Within HSE, MoWTi2Si2Ge6 (C2) is found to have a volume of 14.9 Å³ per atom. NbCu2 (Immm) (on the lattice of NbPd2) was studied in r²SCAN (remark: without LO-TO splitting), where its highest zone-center phonon equals 173 cm⁻¹. V4GaGe (P4/mmm) (-1% biaxial strain in the (001) plane) was studied in SevenNet-l3i5 (machine-learned potential), where its lowest optical phonon at the zone centre (negative if imaginary) equals 109.5 cm⁻¹. Within rVV10, Pd3TeS3Se2 (P3m1) (lattice fixed to that of Pt3TeS3Se2) (remark: without LO-TO splitting) is found to have a highest zone-center phonon of 258 cm⁻¹. TiNbCo4Al2 (Pmm2) was studied in HSE, where its density of states within about 0.2 eV of the Fermi level equals 0.452 states/eV per atom. Within rVV10, TaAs2 (P6222) (at 10 GPa) is found to have a density of states within about 0.2 eV of the Fermi level of 0.547 states/eV per atom. Within HSE, CaRu2P2 (I4/mmm) (lattice fixed to that of CaCo2P2) (remark: without LO-TO splitting) is found to have a highest zone-center phonon of 492 cm⁻¹. Within r2SCAN-L, ordered Al0.5Sc0.5N (C2/m) ((100) biaxial strain, ε = +1.5%) is found to have an energy relative to the unstrained cell of 6.820 meV/atom and a mean in-plane stress, positive in tension of 7.761 GPa. Within GGA-PBEsol, CaGaH5 (P21) (+1% biaxial strain in the (001) plane) is found to have a lowest optical phonon at the zone centre (negative if imaginary) of 44.89 cm⁻¹. In3Ir2Ag (P4/mmm) (lattice fixed to that of Cd3Ir2Ag) was studied in AM05, where its density of states within about 0.2 eV of the Fermi level equals 0.547 states/eV per atom. ordered BaSe0.5Te0.5 (R-3m) was studied in LDA, where its volume equals 37.4 Å³ per atom. Ti3Mn2Ru (P4/mmm) was studied in PET-OMat-S (machine-learned potential), where its highest zone-centre vibration of the computed cell equals 309.5 cm⁻¹. Zr3NbCN3 (Amm2) was studied in r2SCAN+SOC, where its volume equals 12.0 Å³ per atom. wurtzite InN (P63mc) ([1-100] axis strained by +3%, remaining dimensions unchanged) was studied in GGA-PBEsol, where its energy relative to the unstrained cell equals 8.467 meV/atom and its uniaxial stress, positive in tension equals 6.234 GPa. Within HISS, Ag2AlAsS4 (P1) ((001) biaxial strain, ε = +2.4%) (remark: doubtful: the cells may differ in a second way, such as a distortion that only some of them made, so their differences needn't come from the stated change) is found to have a volume of 23.1 Å³ per atom. Within r²SCAN, ZrZnAl2 (P4/mmm) (under 1.5 GPa) is found to have a lattice constant a of 4.060 Å, a lattice constant c of 4.002 Å, a density of 5.301 g/cm³, a mean distance to the nearest neighbour of 2.850 Å and a mean distance from the Al site to its 12 nearest neighbours of 2.857 Å. zinc-blende BeO was studied in r²SCAN, where its mean lattice thermal conductivity at 300 K equals 415.8 W/(m K) and its mean lattice thermal conductivity at 300 K with a single isotope of each element equals 427.4 W/(m K). In the lab, BeO (P63mc) shows a thermal conductivity of 260 W/(m K) (ceramic, 293 K). NaGeAs (R3m) was studied in N12, where its volume equals 23.2 Å³ per atom. Within GGA-PBEsol, Na3Ca3P2Sb (P-62m) is found to have an elastic constant C13 of 21.62 GPa, an elastic constant C33 of 88.09 GPa, an elastic constant C44 of 30.72 GPa, a Poisson's ratio (Hill average) of 0.210, a longitudinal speed of sound in a polycrystal of 5.279 km/s and a transverse speed of sound in a polycrystal of 3.197 km/s. ordered SnS0.5Se1.5 (Pmn21) was studied in rVV10, where its formation energy equals -0.34 eV per atom. AgCuCdSnSeS3 (P1) (+3% biaxial strain in the (010) plane) was studied in LDA, where its volume equals 22.7 Å³ per atom. Bi2TaNbO8 (P2) was studied in HSE, where its computed band gap equals 3.50 eV. In2Ga3AlAs6 (Pmm2) was studied in r²SCAN, where its volume equals 24.6 Å³ per atom. Be2CdZnSe4 (Amm2) was studied in GGA-PBEsol, where its transverse speed of sound in a polycrystal equals 2.460 km/s and its elastic Debye temperature equals 297.6 K. Within vdW-DF3-opt1, AgAuSe2 (C2/m) (lattice fixed to that of AgAuS2) is found to have a density of states within about 0.2 eV of the Fermi level of 0.231 states/eV per atom and a mean Fermi velocity of 4.943 10⁵ m/s. Within PET-OMat-S (machine-learned potential), In4N3As (P3m1) (-2.4% [0001] uniaxial strain) is found to have a volume of 18.7 Å³ per atom. rhombohedral LaAlO3 (R-3c) (-1.6% [0001] uniaxial strain) was studied in GGA-PBEsol, where its energy relative to the unstrained cell equals 3.267 meV/atom and its uniaxial stress, positive in tension equals -6.108 GPa. Within vdW-DF-cx, Cu5NiSn2 (I4/mmm) (remark: doubtful: it includes the strain energy of another functional's geometry) is found to have an energy of mixing from Ni3Sn and Cu3Sn in the Pm-3m structure of -0.391 meV/atom. Within GGA-PBEsol, SrO2 (Cmcm) (+0.75% uniaxial strain along [001]) is found to have a static dielectric constant of 7.1. SrNiSn3 (I4mm) was studied in LDA, where its formation energy equals -0.52 eV per atom. LaYPd2 (Pm) was studied in rVV10+U, where its volume equals 24.6 Å³ per atom. LuOH (R-3m) was studied in RS-DDH, where its computed smallest direct gap equals 5.457 eV.